We ran r2SCAN+rVV10 on a (110) slab of cubic Cu3Ga5P2Se6 (I-43m, No. 217) and found that its surface energy σ is 0.65 J/m2.
We ran r2SCAN+rVV10 on a (20-3) slab of monoclinic Bi3SbTe6 (P2_1/m, No. 11) (remark: may be polar) and found that its surface energy σ is 0.26 J/m2.